organosilicate glass (SiCOH) with CH3/Si = 2/3 (Si27C18O45H54 model), one NO molecule, diffusion bottleneck in a single cell, its center 1.58 Å from the closest atom of the guest-free glass, closest contact d(O–H) = 2.47 Å; r²SCAN on r²SCAN+rVV10 geometries (remark: not checked against measurements; the glass is a bond-switching model; the search can miss sites where the gas takes an electron or reacts); energy barrier for permeation from the gas phase to the highest saddle point on the most favourable path through the glass 0.27 eV; percolation barrier for diffusion through the glass, measured from the deepest site 0.39 eV
glassy SiO2, one NO molecule, bottleneck of one cell, ring = 7 Si + 7 O, d(bottleneck center–nearest atom) = 2.07 Å in the unperturbed host, guest–host d_min = 2.58 Å for N···O; PBE0-D3(BJ) on r²SCAN+rVV10 geometries (remark: not checked against measurements; a learned potential made the glass; the search can miss sites where the gas takes an electron or reacts); energy barrier for permeation from the gas phase to the highest saddle point on the most favourable path through the glass 0.68 eV; percolation barrier for diffusion through the glass, measured from the deepest site 0.94 eV